Relaxed structures from a DFT study of the reaction Ru(CO)4* → Ru(CO)3* + CO* on Ru/Si-terminated CsCl-type RuSi(110) precovered with 10.3 H per nm²

They can include metastable forms and reference structures, such as a clean host or a free molecule. Learned potentials proposed many of the starting structures, and made any amorphous part.

A slab (H10Ru32Si32), relaxed in rev-vdW-DF2 with the first 32 atoms held:
74
Lattice="10.1525 0 0 -3.3842 9.5719 0 0 0 22.5" pbc="T T F"
Ru 0.846 1.196 6
Si 3.384 1.196 6
Ru 5.922 1.196 6
Si 8.46 1.196 6
Si 0 3.59 6
Ru 2.538 3.59 6
Si 5.076 3.59 6
Ru 7.614 3.59 6
Ru -0.846 5.982 6
Si 1.692 5.982 6
Ru 4.23 5.982 6
Si 6.768 5.982 6
Si -1.692 8.375 6
Ru 0.846 8.375 6
Si 3.384 8.375 6
Ru 5.922 8.375 6
Si 0 0 8.072
Ru 2.538 0 8.072
Si 5.076 0 8.072
Ru 7.614 0 8.072
Ru -0.846 2.393 8.072
Si 1.692 2.393 8.072
Ru 4.23 2.393 8.072
Si 6.768 2.393 8.072
Si -1.692 4.786 8.072
Ru 0.846 4.786 8.072
Si 3.384 4.786 8.072
Ru 5.922 4.786 8.072
Ru -2.538 7.179 8.072
Si 0 7.179 8.072
Ru 2.538 7.179 8.072
Si 5.076 7.179 8.072
Ru 0.856 1.183 10.135
Si 0.009 3.627 10.142
Ru 2.566 3.564 10.141
Ru 7.619 3.596 10.111
Ru -0.84 5.99 10.072
Ru 4.214 5.988 10.134
Si 6.8 6.003 10.142
Ru 5.889 8.393 10.141
Si 3.376 1.196 10.209
Ru 5.928 1.203 10.17
Si 8.448 1.186 10.199
Si 5.07 3.573 10.199
Si 1.688 5.971 10.173
Si -1.702 8.367 10.173
Ru 0.846 8.376 10.165
Si 3.387 8.368 10.209
Ru 0.82 4.786 12.109
Ru -2.529 7.154 12.108
Si 0.006 0.009 12.197
Si 5.083 0.008 12.174
Ru -0.818 2.421 12.165
Si 1.672 2.376 12.219
Si 6.81 2.452 12.214
Si 3.392 4.794 12.197
Ru 5.938 4.821 12.166
Si -0.03 7.135 12.195
Si 5.067 7.154 12.218
Ru 4.223 2.384 12.293
Si 8.42 4.73 12.322
Ru 2.521 7.155 12.271
Ru -0.863 9.546 12.271
Ru 4.227 9.562 12.293
H 1.758 0.487 13.625
H 6.887 0.541 13.649
H 3.461 2.91 13.645
H 3.256 6.602 13.625
H 1.718 7.63 13.612
H -0.152 8.942 13.612
H 4.97 9.021 13.649
H 4.979 1.884 13.651
H -0.821 2.486 13.8
H 5.987 4.846 13.801
